Calculated properties

Cu3Au-type Ir$_{3}$Ta, (111) facet / DFT-r2SCAN / r2SCAN-calculated hydrogen adsorption energy ΔE_H -0.87 eV / r²SCAN adsorption energy of OH -0.897 eV / r2SCAN adsorption energy of H relative to that of OH 0.03 eV